Computed values

compound, space group, system, functional, remark, result
CrBrI₂, Cmcm, -, r2SCAN, not the ground state, effective mass of electrons 0.67 mₑ
Pd4Ge, P4/nbm, -, PBEsol+SOC, -, V/N 15 Å³/atom
Na2AuCoO4, Pm, +1% biaxial strain in the (100) plane, HSE06, -, calculated band gap 3.6 eV
PdTaF₆, Fm3̄m, at 6 GPa, PET-MAD-S 1.6 (machine-learned potential), -, V/N 18 Å³/atom